Computed values

At the optB86b-vdW level, Rb substituting for K in tetragonal KFeO$_{2}$ in I$\bar{4}$2d (1 in every 8 substituted) shows a total magnetization of the cell of 0.000 μ_B and a largest atomic spin magnetic moment of 3.436 μ_B.
According to GGA-PBEsol, neutral lithium in an interstitial position (Liᵢ) in Sr₂SiS₄ in No. 40 (28-atom supercell) (remark: doubtful) has a total magnetization of the cell of 0.333 μ_B and a largest atomic spin magnetic moment of 0.027 μ_B.
At the r²SCAN level, neutral hydrogen in an interstitial position (Hᵢ) in Fr₂AgSbCl₆ in No. 225 (30-atom supercell) shows a total magnetization of the cell of 1 μ_B.
At the GGA-PBEsol level, Ge substituting for Nb in Li3NbO4 in I-43m (1 in 4) shows a total magnetization of the cell of 0.999 μ_B and a largest atomic spin magnetic moment of 0.185 μ_B.
At the r²SCAN level, As substituting for S (site 5 of 8) in Cd3ZnS4 in P3m1 (1 in 24) shows a total magnetization of the cell of 1 μ_B and a largest atomic spin magnetic moment of 0.339 μ_B.
According to TASK, silver substituting for gallium (Ag_Ga) in zinc blende gallium(III) nitride (sublattice concentration 1/16) has a total magnetization of the cell of 2 μ_B and a largest atomic spin magnetic moment of 0.399 μ_B.
At the r²SCAN level, bismuth substituting for zinc (Bi_Zn) (site 1 of 2) in Zn₃Ta₂O₈ in No. 15 (sublattice concentration 1/6) shows a total magnetization of the cell of 1 μ_B and a largest atomic spin magnetic moment of 0.168 μ_B.
According to optB88-vdW, neutral antisite iridium on the tellurium sublattice (Ir_Te) in IrAsTe in No. 31 (24-atom supercell) (remark: doubtful: the moment doesn't fit the electron count, so bands are partly filled on this k-mesh) has a total magnetization of the cell of 0.741 μ_B and a largest atomic spin magnetic moment of 0.281 μ_B.
At the LC-ωPBE level, zirconium substituting for barium (Zr_Ba) (6-fold site) in palmierite-type barium orthovanadate (dopant: Zr, 8.33%) shows a total magnetization of the cell of 2 μ_B.
At the LDA level, a neutral molybdenum vacancy (V_Mo) in WMoO₄ in No. 187 (24-atom simulation cell, +2% equibiaxial strain parallel to (0001)) (remark: doubtful) shows a total magnetization of the cell of 0.166 μ_B and a largest atomic spin magnetic moment of 0.037 μ_B.
According to r2SCAN+D3(BJ)-ATM, a neutral yttrium vacancy (V_Y) in YSc₄AlN₆ in No. 156 (48-atom supercell) (remark: doubtful: the moment doesn't fit the electron count, so bands are partly filled on this k-mesh) has a total magnetization of the cell of 1.806 μ_B and a largest atomic spin magnetic moment of 0.224 μ_B.
According to optB88-vdW, a neutral Cr vacancy in W2CrSe4Te2 in P3m1 (36-atom cell) (remark: doubtful: the moment doesn't fit the electron count, so bands are partly filled on this k-mesh) has a total magnetization of the cell of 5.032 μ_B and a largest atomic spin magnetic moment of 1.843 μ_B.
At the r2SCAN+rVV10 level, hafnium substituting for yttrium (Hf_Y) in orthorhombic perovskite yttrium scandate (sublattice concentration 1/8) shows a total magnetization of the cell of 1 μ_B and a largest atomic spin magnetic moment of 0.210 μ_B.
According to GGA-PBEsol, nitrogen substituting for oxygen (N_O) (site 2 of 3) in ZrMoO₅ in No. 15 (dopant: N, 5%) has a total magnetization of the cell of 1 μ_B and a largest atomic spin magnetic moment of 0.411 μ_B.
According to HSE, fluorine substituting for oxygen (F_O) (next to 1 H and 1 P) in ferroelectric RDP in No. 43 (sublattice concentration 1/16) (remark: doubtful) has a total magnetization of the cell of 0.000 μ_B and a largest atomic spin magnetic moment of 0.000 μ_B.
According to rVV10, manganese substituting for molybdenum (Mn_Mo) in 2H-molybdenum ditelluride (sublattice concentration 1/8) has a total magnetization of the cell of 1 μ_B and a largest atomic spin magnetic moment of 1.972 μ_B.
At the GGA-PBEsol level, phosphorus substituting for oxygen (P_O) in Cs₃MoO₃F₃ in No. 146 (sublattice concentration 1/9) shows a total magnetization of the cell of 1 μ_B and a largest atomic spin magnetic moment of 0.461 μ_B.
According to r2SCAN+D3(BJ), Sb substituting for Te (site 1 of 3) in Cd4Hg4S5Te3 in Pm (1 in 6) (remark: doubtful: the moment doesn't fit the electron count, so bands are partly filled on this k-mesh) has a total magnetization of the cell of 0.667 μ_B and a largest atomic spin magnetic moment of 0.170 μ_B.
According to r²SCAN, calcium substituting for lutetium (Ca_Lu) in LuO₂ in No. 12 (sublattice concentration 1/8) has a total magnetization of the cell of 1 μ_B and a largest atomic spin magnetic moment of 0.104 μ_B.
At the GGA-PBEsol level, antimony substituting for tellurium (Sb_Te) in Mg₂SiTe₄ in No. 121 (sublattice concentration 1/20) shows a total magnetization of the cell of 1 μ_B and a largest atomic spin magnetic moment of 0.281 μ_B.
According to LDA, hafnium substituting for aluminum (Hf_Al) in chalcopyrite copper aluminum sulfide (sublattice concentration 1/10) has a total magnetization of the cell of 0.926 μ_B and a largest atomic spin magnetic moment of 0.421 μ_B.
According to GGA-PBEsol, a neutral vanadium vacancy (Vac_V) in Sc₂TiVO₆ in No. 146 (40-atom supercell) (remark: not the ground state) has a total magnetization of the cell of 7 μ_B and a largest atomic spin magnetic moment of 1.534 μ_B.
According to GGA-PBEsol, neutral antisite lead on the sulfur sublattice (Pb_S) (next to 6 Pb) in PbSnS₂ in No. 166 (32-atom supercell) (remark: doubtful) has a total magnetization of the cell of 0.375 μ_B and a largest atomic spin magnetic moment of 0.049 μ_B.
According to PBEsol+SOC, platinum substituting for tellurium (Pt_Te) (6-fold site) in Te₄O₉ in No. 148 (sublattice concentration 1/8) has a total magnetization of the cell of 0.034 μ_B and a largest atomic spin magnetic moment of 0.009 μ_B.
According to LDA, bismuth substituting for selenium (Bi_Se) in FrLiHgSe₂ in No. 119 (sublattice concentration 1/10) has a total magnetization of the cell of 0.997 μ_B and a largest atomic spin magnetic moment of 0.409 μ_B.
According to TASK, V substituting for Cd in wurtzite CdSe in P63mc (1 in 18) has a total magnetization of the cell of 3 μ_B and a largest atomic spin magnetic moment of 2.593 μ_B.
According to r²SCAN, neutral antisite iron on the nickel sublattice (Fe_Ni) in Mn₃Fe₃PtNi in No. 99 (32-atom supercell) (remark: doubtful: the cell may not be fully relaxed) has a total magnetization of the cell of 85.36 μ_B and a largest atomic spin magnetic moment of 3.783 μ_B.
At the r²SCAN level, tin substituting for bismuth (Sn_Bi) (3-fold site) in CaBi₂TiO₆ in No. 146 (sublattice concentration 1/6) shows a total magnetization of the cell of 1 μ_B and a largest atomic spin magnetic moment of 0.335 μ_B.
According to r2SCAN+rVV10, a neutral nitrogen vacancy (V_N) (site 2 of 3) in K₂BaCuN₆O₁₂ in No. 69 (44-atom supercell) has a total magnetization of the cell of 3 μ_B and a largest atomic spin magnetic moment of 0.552 μ_B.
According to r²SCAN, zinc substituting for platinum (Zn_Pt) in L12 MnPt₃ in No. 221 (sublattice concentration 1/24) (remark: doubtful) has a total magnetization of the cell of 35.34 μ_B.
According to GGA-PBEsol, a neutral germanium vacancy (V_Ge) (site 3 of 10) in SnGe₅ in No. 156 (48-atom supercell) (remark: doubtful: the moment doesn't fit the electron count, so bands are partly filled on this k-mesh) has a total magnetization of the cell of 0.641 μ_B and a largest atomic spin magnetic moment of 0.027 μ_B.
At the GGA-PBEsol level, sulfur substituting for chlorine (S_Cl) (12-fold site) in Ba₂SrCl₆ in No. 189 (sublattice concentration 1/36) shows a total magnetization of the cell of 1 μ_B and a largest atomic spin magnetic moment of 0.708 μ_B.